Calculated properties

| Compound | Space group | Case | Theory | Density of states within about 0.4 eV of the Fermi level [states/eV per atom] |
|---|---|---|---|---|
| Sc6IrAg5 | Immm | neutral iridium antisite on the scandium site (Ir_Sc) (next to 6 Ag, 2 Ir and 6 Sc), supercell of 24 atoms | DFT-HSE06 | 0.563 |
| Nb6VPd | I4/mmm | - | DFT-r2SCAN | 0.996 |
| TiTaW2Co12 | Amm2 | hafnium substitutional on tungsten (Hf_W) (site 1 of 2), 1 of 4 replaced | DFT-r2SCAN | 0.814 |
| CaCu2Zn3 | P6/mmm | neutral Zn-on-Cu antisite, 36-atom cell | DFT-PBEsol | 0.438 |
| HfMo2 | Fd-3m | - | DFT-PBEsol | 0.578 |
| Ba2Mg6Sn3 | P-62m | - | HISS | 0.290 |
| Ba2RuZnN | P4/mmm | O substituting for N, 1 in 6 | HISS | 0.452 |
| Ta2TiC3 | Pmmm | - | DFT-PBEsol | 0.310 |